Calculated properties

YbNi2O4 (C2/m, monoclinic) was studied in PET-OMat-S (machine-learned potential), where its Debye temperature (elastic) equals 322.6 K.